Computed values

| Formula | System | Method | Remark | Zn 2p3/2 relative binding energy (substrate line set to zero) [eV] |
|---|---|---|---|---|
| pristine am-InGaZnO4 surface | surface Zn atom (bonded to 2 O, and to C of the adsorbate; 2.9 Å below the adsorbate-free surface's top heavy atom) beside intact adsorbed hexafluorobutadiene, adsorbed at an areal density of 0.86/nm² | PBEsol ΔSCF on r2SCAN+rVV10 geometries | its lab check passed, but had no case like this; one small patch, and a learned potential made the glass; a bond of the surface opens | 0.45 |
| hydroxylated (0001) surface of wurtzite ZnO with 5.6 bridging OH groups per nm² | surface Zn atom (bonded to 3 O, and to N of the adsorbate; 1.1 Å below the adsorbate-free surface's top heavy atom) beside the adsorbed product of the step O-H* + Hf(NMe2)4 → O-Hf(NMe2)3* + HNMe2, adsorbed at an areal density of 0.92/nm² | PBEsol ΔSCF on r2SCAN+rVV10 geometries | its lab check passed, but had no case like this; the slab has an unscreened polarization field; the slab's own field lowers the top's lines by roughly 0.2 eV against the substrate's; the product may have lower forms | 0.11 |